CCSD(T)//ωB97X-D3(BJ) gives the PBr2⁻ + H dissociation channel of electron attachment to an isolated PHBr2 molecule (remark: not checked against measurements) a 0 K thermochemical threshold energy of 1.19 eV.
PBEsol predicts that the asymmetric 48.9° grain boundary (1 -4 0)/(-10 -2 7) (Σ51) in CsCl-type NiAl (remark: not checked against measurements) has a grain boundary formation energy of 1.18 J m⁻².
r2SCAN+rVV10 gives wurtzite-structure ZnO with 8.33% of its cation sites occupied by Be (fully relaxed, one Zn44Be4O48 SQS, uniform switching through the layered hexagonal (P6_3/mmc) structure) a volume per cation at the transition state of 21.80 Å^3, a c/a ratio in the transition-state geometry of 1.352 and a calculated Eg (at the transition state) of 1.64 eV.
HSE06 gives boron incorporated on the gallium sublattice neighboring a vacant gallium site in GaN (charge -2, spin 1/2, about C1 symmetry, nucleus: Ga with 4 N at 1.94 to 2.00 Å, 3.25 Å from the atom with the most spin) (remark: the isotropic part lacks core polarization) a ⁶⁹Ga principal hyperfine coupling constant (smallest in magnitude) of -7.12 MHz, a ⁶⁹Ga principal hyperfine coupling constant (second largest in magnitude) of -8.62 MHz and a largest-magnitude principal value of the ⁶⁹Ga hyperfine tensor of -9.35 MHz.
HSE06 gives a near-interface Ga dangling bond backed by three N, Al2O3 on Al0.25Ga0.75N(0001) (0.8 Å inside Al0.25Ga0.75N from interface 1, Al2O3/Al0.25Ga0.75N on the (0001) Ga face) (remark: one site in one model) a total spin magnetisation in charge state 0 of 1 μ_B, a Ga–N bond length, the shortest bond of the Ga atom, in charge state 0 of 1.991 Å, a partial charge of the gallium atom from intrinsic atomic orbitals, charge state 0 of 0.59 e and a highest Hirshfeld atomic spin density, on Ga, q = 0 of 0.47 μ_B.
LAK on r2SCAN geometries gives an O atom (bonded to 3 In and 1 Zn at 1.94 to 2.29 Å) in amorphous oxide with a metal composition of In:Ga:Zn = 2:2:1 (sample 1, generated by quenching, no defect introduced) (remark: such values missed their lab check; a learned potential made the glass) a ¹⁷O quadrupole coupling constant (C_Q) of -2.41 MHz.
r2SCAN+rVV10 gives polar orthorhombic (Pca21) HfO2 with Al on 12.5% of the cation sites and compensating vacancies on 3.12% of the O sites ((001) film at +2% biaxial strain, one quasi-random Hf28Al4O62 cell) (remark: a more distorted form of the stress-free polar phase is lower) an average Z*_Born(Al) of 3.27 e, an average Z*_Born(Hf) of 5.10 e and an average Z*_Born(O) of -2.52 e.
HSE06-D3(BJ)//r2SCAN+rVV10 predicts that the reaction SiH4(g) → SiH3* + H* (dissociative adsorption) at the two atoms of one dimer (bare As and bare As) on clean GaAs(001) β2(2×4) (dimer in the top layer, surface cell of 2.55 nm²) (remark: not checked against measurements) has an adsorption energy before reaction (negative if bound) of -0.47 eV and a reaction energy relative to the separated reactants of 0.39 eV.
HSE06 on r2SCAN+rVV10 geometries predicts that monoclinic Hf0.75Zr0.25O2 (P21/c) with uncompensated O vacancies on 4.69% of O sites (fully relaxed Hf24Zr8O61 supercell, one special quasi-random structure) (remark: not checked against measurements) has a relative energy with respect to the ferroelectric Pca2_1 phase of -54.7 meV per formula unit.
LAK on r2SCAN geometries gives an In atom (neighbours O at 2.09, 2.14, 2.17, 2.18, 2.29 and 2.29 Å; nearest metal Ga at 3.10 Å; 4.94 Å from the defect) at an O vacancy (charge +1; the missing O was bonded to 1 In, 1 Ga and 1 Zn; nearest metals Ga at 1.9 Å, Zn at 2.1 Å, Zn at 2.6 Å, In at 3.0 Å and Ga at 3.7 Å) in amorphous In-Ga-Zn oxide (In:Ga:Zn = 2:1:2) (remark: a learned potential made the glass; this form is never the stable one in HSE06) a s-projected atomic spin population (PAW sphere) of 0.003 electrons, a p-projected spin density integrated over the atomic PAW sphere of 0.003 electrons and a d contribution to the atomic spin moment inside the PAW sphere of 0.001 electrons.
RPBE//rev-vdW-DF2 gives Co(CO)3(NO) adsorbed on Si-terminated CoSi2(111) precovered with 16.1 Si per nm² (1.12 nm² cell) (remark: the same calculation in rev-vdW-DF2 missed its lab check on clean surfaces) a binding energy to the surface (negative if bound) of 0.58 eV.
PBEsol ΔSCF on HSE06 geometries predicts that an O atom (bonded to 1 Si at 1.66 Å and 1 Hf at 1.98 Å with an angle of 104°; 2.1 Å from the defect's centre; 0.7 Å into the amorphous SiO2 from the interface) at interstitial H (charge -1; 2.3 Å into the amorphous SiO2 from the interface) in a stack of (001)-oriented monoclinic HfO2 on amorphous SiO2 (remark: atoms' shifts narrowly missed their lab check; one small model of the interface; includes a wider rearrangement of the stack; atoms move off their sites) has a defect-induced shift in the O 1s binding energy of the same atom of -2.70 eV, an O 1s ΔBE, initial-state part (with defect minus without, same atom) of -1.84 eV and an O 1s ΔBE, final-state part (with defect minus without, same atom) of -0.86 eV.
r2SCAN on r2SCAN+rVV10 geometries predicts that a surface W atom (bonded to H and 10 W, and to Si of the adsorbate; 0.1 Å above the adsorbate-free surface's top heavy atom) beside reacted SiH(NMe2)3 (split into C6H18N3Si (on W) and H (on W)) on clean W(110) (coverage 0.88 × 10¹⁴ cm⁻²) (remark: other products may be lower) has a ground-state partial charge on W from Bader analysis of 0.17 e and a net Bader charge of the core-ionized tungsten atom, core-hole charge included of -0.47 e.
r2SCAN gives O vacancy in the vicinity of the a-In3GaZn2O8/a-HfO2 interface (z = 3.3 Å into a-HfO2 (z = 0 at interface 1), bonding neighbors: 4 Hf, EF = 0 at the a-In3GaZn2O8 VBM, O2 molecules as chemical potential reference) (remark: one site in one model; a nearby site is lower; a lower state of another sort isn't counted; includes a wider rearrangement of the stack; not converged with the cell's size; a lower structure may be missing; not checked against measurements) a defect formation energy in charge state +2 of 0.91 eV.
r2SCAN+rVV10//rev-vdW-DF2 predicts that SiCl2CH3/MoSi2(10-11) (hexagonal phase, Si termination) (remark: the same calculation in rev-vdW-DF2 missed its lab check) has a ΔEf [CH4(g)/SiH4(g)/HCl(g)/H2(g) reference] of -2.32 eV.
LC-ωPBE-D3(BJ)/SMD//B3LYP-D4 gives the aqueous oxidation of the Si-H bond of Si-H on the dimer of a nine-atom cage cut from Si(100) and capped with H (a cluster model of silicon) by peracetic acid (etchant conc. 1 M, single-step oxidation, 3 added explicit H₂O) (remark: this method missed its lab check; B3LYP-D4 and ωB97M-V disagree, so the saddle may be misplaced) a maximum Gibbs energy rise from the reactants or any minimum to a later transition state at 25 °C of 159.6 kJ/mol and a common logarithm of the transition-state theory (TST) rate per bond per second in 1 molar etchant at 25 °C of -15.2.
r2SCAN+rVV10 gives a surface Al atom (bonded to 2 F and 3 O; 1.6 Å below the adsorbate-free surface's top heavy atom; one of 2 alike) beside reacted BCl3 (split into BCl2 (on O) and Cl (on Al)) on F/a-Al2O3 at 7.2 F atoms nm⁻² (coverage 0.90 × 10¹⁴ cm⁻²) (remark: one small patch, and a learned potential made the glass; the surface is metastable, as it has a lower form; other products may be lower) a length of the shortest aluminum–fluorine bond of 1.82 Å, a distance from Al to its farthest bonded F neighbor of 1.90 Å, a length of the shortest aluminum–oxygen bond of 1.83 Å and a distance from Al to its farthest bonded O neighbor of 1.86 Å.
RPBE on rescaled rev-vdW-DF2 geometries gives one Si atom replacing one Al atom 1.1 Å under the Al-terminated (110) face of Al3Ta (remark: the same calculation in rev-vdW-DF2 missed its lab check on pure metals) an energy to replace one aluminum atom with silicon using the elemental solids as reservoirs of 0.16 eV and an impurity segregation energy, E(this site) − E(same site type 4.0 Å deep) of 0.01 eV.
transition-state theory on ωB97M(2)//PBE0-D3(BJ) predicts that the gas-phase reaction TeH(vinyl) → TeH2 + C2H2 (remark: not checked against measurements) has a log10 of the high-pressure-limit unimolecular rate constant k∞ in s⁻¹ at 200 °C of -14.1, a log10 of the high-pressure-limit unimolecular rate constant k∞ in s⁻¹ at 300 °C of -9.0 and a log10 of the high-pressure-limit unimolecular rate constant k∞ in s⁻¹ at 400 °C of -5.5.
LAK on r2SCAN geometries gives SiGe:N (F-43m, N_N = 2.2×10²⁰ cm⁻³, 0.926% of Si sites) (ordered alloy phase, periodic dopants in the neutral charge state, undoped r2SCAN lattice vectors, spin-orbit effects omitted) (remark: not checked against measurements) an EV(doped) − EV(undoped) with the host cores aligned of -0.016 eV, a VBM spectral weight of 98 %, a N share of the VB edge of 0.5 %, a VB edge exchange splitting (minority spin minus majority spin) of 0.003 eV, a conduction-band shift ΔEc relative to the undoped crystal, aligned at the host cores of 0.015 eV and a spectral weight retained by the conduction band edge of 93 %.
r2SCAN+rVV10 gives tricarbonyl(2,3-dimethylbutadiene)ruthenium adsorbed on bare TiN(100) (coverage 0.86 per nm², intact) a shortest O-Ti bond length between adsorbate and surface of 2.14 Å, a shortest C-Ti bond length between adsorbate and surface of 2.29 Å, a largest C-O bond length change, adsorbed minus free molecule of 0.072 Å, a largest Ru-C bond length change, adsorbed minus free molecule of 0.040 Å and a largest C-C bond length change, adsorbed minus free molecule of -0.011 Å.
r2SCAN predicts that Mg solute at the Σ5(310)[001] STGB in bcc Mo (replacing Mo at the most compressed boundary site, coverage of one solute atom per 0.78 nm²) (remark: this method missed its lab check) has a segregation energy relative to a substitutional site in bulk Mo (negative = favorable segregation) of 0.12 eV.
HSE06 predicts that Sn on C's site in 3C-SiC [F-43m] has a zero-phonon energy for electron capture at a centre of charge +1 of 1.30 eV, a Franck–Condon shift for electron capture at charge +1 of 0.39 eV, a mean energy of the phonons coupled to electron capture by a center of charge +1 of 81 meV, a lower-bound Huang-Rhys factor for capture of an electron by the defect with charge +1 of 4.8, a configuration-coordinate crossing-point barrier for electron capture by the +1 charge state of 0.53 eV and a luminescence peak if a centre of charge +1 captures an electron radiatively of 0.91 eV.
r2SCAN + Landauer transport predicts that the asymmetric 25.9° tilt grain boundary about [111], (-9 16 -7)/(-1 1 0) in fcc Rh (remark: this method missed its lab check) has a RA of 0.425 fΩ m², a mean reflection coefficient for electrons arriving from the (-9 16 -7) grain of 49.3 %, a mean reflection coefficient for electrons arriving from the (-1 1 0) grain of 49.9 % and a G/A (Landauer) of 1.168 ×10¹⁵ S/m².